DFT results

A surface Rh atom (bonded to 9 Rh, and to Cl of the adsorbate; 0.1 Å above the adsorbate-free surface's top heavy atom) beside intact adsorbed SiMe3Cl on clean (111) surface of rhodium (surface coverage 1.01 nm⁻²) was studied in r2SCAN ΔSCF on r2SCAN+rVV10 geometries (remark: its lab check passed, but had no case like this; at best metastable, as a reacted form is lower), where its Rh 3d5/2 core-level binding energy relative to EF (calibrated against one experimental peak) equals 306.92 eV, its Rh 3d5/2 binding energy shift relative to the substrate peak equals -0.30 eV, its initial-state component of the Rh 3d5/2 binding energy shift with respect to the substrate line equals -0.38 eV and its Rh 3d5/2 final-state shift vs. the substrate line equals 0.08 eV.